Simulation summary

DFT (PBEsol) gives cobalt(II) selenide (CoSe) (P6<sub>3</sub>/mmc) a N(E) within ~0.2 eV of E<sub>F</sub> of 0.917 states/eV per atom. LAK gives LaHfSr<sub>2</sub>O<sub>6</sub> (Fm-3m) a N(E) within ~0.2 eV of E<sub>F</sub> of 0.599 states/eV per atom. revTPSS predicts that NiPtRu<sub>2</sub> (Pmmm) has a N(E) within ~0.2 eV of E<sub>F</sub> of 1.426 states/eV per atom and an average v<sub>F</sub> of 2.971 10⁵ m/s. WC gives Nb4CP3 (Pmmm) a N(E) within ~0.2 eV of E<sub>F</sub> of 0.574 states/eV per atom. DFT (PBE) predicts that GeSiCSn (Cm) (+1% uniaxial strain along [001]) has a N(E) within ~0.2 eV of E<sub>F</sub> of 0.285 states/eV per atom. r2SCAN meta-GGA predicts that NbTa<sub>2</sub>TiN<sub>4</sub> (P2/m) (at 3 GPa) has a N(E) within ~0.2 eV of E<sub>F</sub> of 0.421 states/eV per atom. DFT (PBE) predicts that Ta3Zr2NbN3 (Cm) (+1.5% biaxial strain in the (001) plane) has a N(E) within ~0.2 eV of E<sub>F</sub> of 0.348 states/eV per atom. MS2 predicts that SrRuO3 (I4/mcm) has a N(E) within ~0.2 eV of E<sub>F</sub> of 0.266 states/eV per atom, a DOS spin polarization near E<sub>F</sub> of -76.47 % and a maximum spin magnetic moment on a single atom of 1.358 μ_B. Experimentally, SrRuO3 (perovskite, Pnma) has an ordered moment of 1.4 μB (for Ru, neutron diffraction). vdW-DF-cx gives Ni<sub>3</sub>PdPt<sub>2</sub>Fe<sub>2</sub> (Pmm2) (-3% uniaxial strain along [001]) a N(E) within ~0.2 eV of E<sub>F</sub> of 0.858 states/eV per atom, a DOS spin polarization near E<sub>F</sub> of -57.13 % and a maximum spin magnetic moment on a single atom of 3.009 μ_B. DFT (PBEsol) gives ordered Zr<sub>0.25</sub>Hf<sub>0.75</sub>N (C2/m) a N(E) within ~0.2 eV of E<sub>F</sub> of 0.313 states/eV per atom. AM05 gives InTlNa<sub>2</sub> (F-43m) a N(E) within ~0.2 eV of E<sub>F</sub> of 0.278 states/eV per atom and an average v<sub>F</sub> of 7.361 10⁵ m/s. DFT (PBE) predicts that MnFeNi2 (I-4m2) (+2.4% biaxial strain in the (001) plane) (remark: not the ground state) has a N(E) within ~0.2 eV of E<sub>F</sub> of 0.936 states/eV per atom, an average v<sub>F</sub> of 2.247 10⁵ m/s, a DOS spin polarization near E<sub>F</sub> of -13.42 % and a maximum spin magnetic moment on a single atom of 3.006 μ_B. optB88-vdW predicts that WSnS<sub>2</sub>Se<sub>2</sub> (P2/m) has a N(E) within ~0.2 eV of E<sub>F</sub> of 0.391 states/eV per atom. PW91 predicts that palladium (Pd) has a N(E) within ~0.2 eV of E<sub>F</sub> of 2.232 states/eV per atom and an average v<sub>F</sub> of 2.732 10⁵ m/s. DFT (PBEsol) predicts that Pt<sub>2</sub>NbS<sub>2</sub>Te<sub>4</sub> (P3m1) (+2% biaxial strain in the (0001) plane) has a N(E) within ~0.2 eV of E<sub>F</sub> of 0.604 states/eV per atom. SCAN predicts that Co<sub>2</sub>LaSi (R-3m) has a N(E) within ~0.2 eV of E<sub>F</sub> of 0.742 states/eV per atom and an average v<sub>F</sub> of 2.775 10⁵ m/s. DFT (PBEsol) gives Pd<sub>2</sub>BaPGe (P4mm) a N(E) within ~0.2 eV of E<sub>F</sub> of 0.439 states/eV per atom, a G<sub>Hill</sub> of 44.73 GPa, a Young's modulus (Voigt–Reuss–Hill average) of 114.8 GPa, an elastic tensor component C<sub>11</sub> of 151.4 GPa, an elastic tensor component C<sub>12</sub> of 60.54 GPa and an elastic tensor component C<sub>13</sub> of 60.75 GPa. DFT (PBE) predicts that ordered AgAsS<sub>1.5</sub>Te<sub>1.5</sub> (Cm) (+1% biaxial strain in the (001) plane) has a N(E) within ~0.2 eV of E<sub>F</sub> of 0.345 states/eV per atom, an E(ε) − E(0) of 0.273 meV per atom and an avg. in-plane stress (+ = tension) of 0.247 GPa. r2SCAN meta-GGA predicts that P<sub>2</sub>O<sub>2</sub>Se (I4/mmm) (on the lattice of P2O2S) has a N(E) within ~0.2 eV of E<sub>F</sub> of 0.090 states/eV per atom. DFT-LDA gives ordered Hf<sub>0.5</sub>Ti<sub>0.5</sub>NbC<sub>2</sub> (C2/m) a N(E) within ~0.2 eV of E<sub>F</sub> of 0.312 states/eV per atom. DFT-LDA predicts that palladium disulfide (PdS<sub>2</sub>) (P-3m1) has a N(E) within ~0.2 eV of E<sub>F</sub> of 0.334 states/eV per atom and a structural energy difference relative to the Pbca form of 30.69 meV per atom. DFT (PBEsol) predicts that MoTi<sub>3</sub> (Fm-3m) has a N(E) within ~0.2 eV of E<sub>F</sub> of 2.087 states/eV per atom, an average v<sub>F</sub> of 2.988 10⁵ m/s and a maximum spin magnetic moment on a single atom of 0.001 μ_B. DFT-LDA gives gray antimony (Sb) (+2.25% shear strain between [0001] and [1-100]) (remark: doubtful: the k-mesh, or the interpolation on it, may be too coarse) a N(E) within ~0.2 eV of E<sub>F</sub> of 0.081 states/eV per atom. rSCAN predicts that Ru<sub>3</sub>LuB<sub>2</sub> (P6/mmm) (+3% biaxial strain in the (0001) plane, other dimensions held) has a N(E) within ~0.2 eV of E<sub>F</sub> of 0.664 states/eV per atom. DFT (PBE) gives PtPdGeSi (Pmn2<sub>1</sub>) a N(E) within ~0.2 eV of E<sub>F</sub> of 0.246 states/eV per atom. DFT (PBEsol) predicts that FePdNi2 (R3m) has a N(E) within ~0.2 eV of E<sub>F</sub> of 1.206 states/eV per atom, an average v<sub>F</sub> of 2.648 10⁵ m/s, a DOS spin polarization near E<sub>F</sub> of -67.72 % and a maximum spin magnetic moment on a single atom of 2.691 μ_B. LAK gives In<sub>6</sub>AgNi<sub>3</sub> (P3m1) (-3.6% biaxial strain in the (11-20) plane) a N(E) within ~0.2 eV of E<sub>F</sub> of 0.247 states/eV per atom. r2SCAN meta-GGA predicts that Cu<sub>2</sub>SrAs<sub>2</sub> (I4/mmm) (on the lattice of SrPd2As2) has a N(E) within ~0.2 eV of E<sub>F</sub> of 0.254 states/eV per atom. vdW-DF-C09 gives TaS2 (R-3m) a N(E) within ~0.2 eV of E<sub>F</sub> of 0.485 states/eV per atom. r2SCAN+SOC gives RuMo (P-6m2) a N(E) within ~0.2 eV of E<sub>F</sub> of 0.839 states/eV per atom and an average v<sub>F</sub> of 5.237 10⁵ m/s. DFT (PBEsol) predicts that TaTiSi2 (Cmmm) (on the lattice of ZrTiSi2) has a N(E) within ~0.2 eV of E<sub>F</sub> of 0.597 states/eV per atom. SCAN predicts that α-Ta2C (P-3m1) (at 10 GPa) has a N(E) within ~0.2 eV of E<sub>F</sub> of 0.222 states/eV per atom.